{"formula": "Sn_4 on clean NiAl(110)", "case": "lowest-energy structure lying parallel to the surface", "xc": "r2SCAN+rVV10", "closest Sn···Sn contact within the cluster [Å]": 3.15, "nearest-neighbour distance to surface Ni [Å]": 2.62, "net Bader charge of the cluster [e]": 0.27, "cluster net spin magnetic moment from Hirshfeld analysis [Bohr magnetons]": 0.0, "metal–support adhesion energy of the whole cluster, with the free cluster held in its adsorbed shape (positive if bound) [eV]": 9.95}